First-principles data

[N12] ordered Hf1.5Ti0.5CN (C2/m), neutral missing Hf atom (v_{Hf}) (site 4 of 4), 48-atom host supercell: density of states N(E) averaged over approximately EF ± 0.4 eV = 0.270 states/eV per atom
[DFT (LDA)] In6Al5GeP10Sb2 (Cm), distant dopant pair: density of states N(E) averaged over approximately EF ± 0.4 eV = 0.129 states/eV per atom
[DFT-PBEsol] Y4AlCl5 (P-1), neutral missing Y atom (v_{Y}) (next to 2 Al and 4 Cl), 30-atom host supercell: density of states N(E) averaged over approximately EF ± 0.4 eV = 0.374 states/eV per atom
[HSE12s] ordered TiTa0.5Nb0.5C2 (Pmm2), P substituting for C (P_{C}) (site 4 of 4), 1/16 substitution: density of states N(E) averaged over approximately EF ± 0.4 eV = 0.234 states/eV per atom
[BEEF-vdW] Ba3Ga2GeSi (C2/c): density of states N(E) averaged over approximately EF ± 0.4 eV = 0.458 states/eV per atom
[DFT-PBEsol] Rh2CoAl4 (P4/mmm), Ag substituting for Rh (Ag_{Rh}) (site 1 of 2), 1/8 substitution: density of states N(E) averaged over approximately EF ± 0.4 eV = 0.505 states/eV per atom
[DFT-PBEsol] FeAl6 (Cmcm), Co substituting for Al (Co_{Al}) (site 3 of 3), 1/24 substitution: density of states N(E) averaged over approximately EF ± 0.4 eV = 0.368 states/eV per atom
[OFR2] Pd3NiSe8 (C2/m), Cl substituting for Se (site 2 of 3), 1 in 24: density of states N(E) averaged over approximately EF ± 0.4 eV = 0.436 states/eV per atom
[TM] La2RhBi4 (P-4m2), Si substituting for Bi (Si_{Bi}) (site 2 of 3), 1/16 substitution: density of states N(E) averaged over approximately EF ± 0.4 eV = 0.700 states/eV per atom
[DFT-r2SCAN] Pd9Au2Ag (P4/mmm): density of states N(E) averaged over approximately EF ± 0.4 eV = 1.146 states/eV per atom
[BEEF-vdW] Ti2Ir2Au (P4/mbm), Pt substituting for Ir (Pt_{Ir}), 1/12 substitution: density of states N(E) averaged over approximately EF ± 0.4 eV = 0.642 states/eV per atom
[DFT-HSE06] Ca2Pd3Al4Ge (P-4m2): density of states N(E) averaged over approximately EF ± 0.4 eV = 0.377 states/eV per atom
[DFT-HSE06] L12 MnNi3 (Pm-3m), Mo substituting for Mn, 1 in 8: density of states N(E) averaged over approximately EF ± 0.4 eV = 0.238 states/eV per atom, spin polarization P close to the Fermi level = 6.67 %, total spin magnetic moment of the cell = 42.62 μ_B, maximum spin magnetic moment on a single atom = 3.953 μ_B
[DFT-HSE06] Hf3Ti2In3 (P63/mcm): density of states N(E) averaged over approximately EF ± 0.4 eV = 0.731 states/eV per atom, Hill-averaged shear modulus GH = 59.19 GPa, E_VRH = 151.7 GPa, elastic tensor component C11 = 196.3 GPa, elastic tensor component C12 = 101.9 GPa, elastic tensor component C13 = 55.82 GPa
[mBEEF] LaIrAl6 (P4/mmm), Y substituting for La (Y_{La}), 1/4 substitution: density of states N(E) averaged over approximately EF ± 0.4 eV = 0.298 states/eV per atom
[DFT-HSE06] ordered Ta0.5Nb0.5C (R3m), P substituting for C (P_{C}) (site 3 of 8), 12.5% P doping: density of states N(E) averaged over approximately EF ± 0.4 eV = 0.288 states/eV per atom
[HSE03] Y4AlS3 (Cmmm), Ga substituting for Al, 1 in 4: density of states N(E) averaged over approximately EF ± 0.4 eV = 0.312 states/eV per atom
[vdW-DF3-opt2] HfZr3Ir4Sb4 (P-42m): density of states N(E) averaged over approximately EF ± 0.4 eV = 0.354 states/eV per atom, mixing enthalpy with respect to P-42m HfIrSb and P-42m ZrIrSb = -14.04 meV atom⁻¹
[r2SCAN+D3(BJ)] Hf6In2N (Fm-3m), neutral missing In atom (v_{In}), 36-atom host supercell: density of states N(E) averaged over approximately EF ± 0.4 eV = 0.818 states/eV per atom
[AM05] SrRh2O6 (P-31m), neutral interstitial O (O_{i}), 27-atom host supercell: density of states N(E) averaged over approximately EF ± 0.4 eV = 0.696 states/eV per atom, spin polarization P close to the Fermi level = -1.89 %, total spin magnetic moment of the cell = 7.584 μ_B, maximum spin magnetic moment on a single atom = 0.873 μ_B
[DFT-r2SCAN] Ag2InGa2Sn3 (C222): density of states N(E) averaged over approximately EF ± 0.4 eV = 0.374 states/eV per atom
[r2SCAN+SOC] RhIn2 (I4/mcm), neutral B interstitial (B_{i}), 24-atom host supercell: density of states N(E) averaged over approximately EF ± 0.4 eV = 0.441 states/eV per atom
[r2SCAN+SOC] La3Ag3In (P-1), Pb substituting for Ag (Pb_{Ag}) (next to 1 Ag, 1 In and 7 La), 1/12 substitution: density of states N(E) averaged over approximately EF ± 0.4 eV = 1.008 states/eV per atom
[HISS+SOC] Ta2W5 (C2/m): density of states N(E) averaged over approximately EF ± 0.4 eV = 0.324 states/eV per atom